First-principles data

Calculations on interstitial Ta in alpha-Al2O3 (R-3c) (in its lowest form at each charge) with DFT (r2SCAN) (remark: not checked against measurements) yield an E(3+/+) - E_VBM of 4.50 eV, a shift per unit pressure of the (+3/+1) defect level measured from the valence band edge, ET − EV of -10 meV/GPa and a linear pressure coefficient of E_CBM − ε(+3/+1) of 59 meV/GPa.
With DD-r²SCAN, we obtain for an O substitutional on C neighboring a S substitutional on C in 4H-SiC (lowest-energy configuration for each charge state) (remark: its two charges lie on unlike sites or axes; not checked against measurements) an E(2+/+) - E_VBM of 2.81 eV, a shift per unit pressure of the (+2/+1) defect level measured from the valence band edge, ET − EV of 7 meV/GPa and a linear pressure coefficient of E_CBM − ε(+2/+1) of -4 meV/GPa.
Calculations on a Pd interstitial in zinc blende ZnSe with DD-RSH-CAM (remark: a lower state may be missing; less sure for a partly filled d or f shell; this method missed its lab check) yield an E(+/0) - E_VBM of 1.30 eV and an E_CBM - E(+/0) of 1.78 eV.
With DD-r²SCAN, we obtain for a missing Be atom in bromellite (BeO) (overall spin moment 3 μB when the defect charge is +1, 2 μB when it is 0) an E(+/0) - E_VBM of 2.29 eV and an E_CBM - E(+/0) of 9.42 eV.
Calculations on a S substitutional on O in orthorhombic PbZrO3 (site 4f (2 Zr neighbours, ⟨d⟩ = 2.05 Å)) with hybrid DFT (HSE06) (remark: an unsure finite-size correction; a lower state may be missing; the host's gap is unsure) yield an E(6+/0) - E_VBM of 1.11 eV and an E_CBM - E(6+/0) of 2.81 eV.
With HISS, we obtain for a missing Ga atom neighboring a H interstitial in ZB GaAs (overall spin moment 1 μB when the defect charge is -1, 0 μB when it is -2) (remark: this method missed its lab check) an E(−/2−) - E_VBM of 0.66 eV and an E_CBM - E(−/2−) of 1.06 eV.
Calculations on a Ta interstitial in ordered Ga0.25Al0.75P (P-43m, No. 215) (chemically ordered alloy) with DD-RSH-CAM (remark: a lower state may be missing; spin-orbit coupling matters here, and is left out; less sure for a partly filled d or f shell; a charge may not be stable; this method missed its lab check) yield an E(3+/2+) - E_VBM of 0.03 eV, an E_CBM - E(3+/2+) of 2.43 eV, an E(0/−) - E_VBM of 2.39 eV and an E_CBM - E(0/−) of 0.07 eV.
Calculations on a Fe substitutional on Ga neighboring a Be interstitial in wurtzite GaN (P6_3mc, No. 186) (lowest-energy configuration for each charge state) with DFT (r2SCAN) (remark: not checked against measurements) yield an E(2+/+) - E_VBM of 0.86 eV, a shift per unit pressure of the (+2/+1) defect level measured from the valence band edge, ET − EV of -7 meV/GPa and a linear pressure coefficient of E_CBM − ε(+2/+1) of 43 meV/GPa.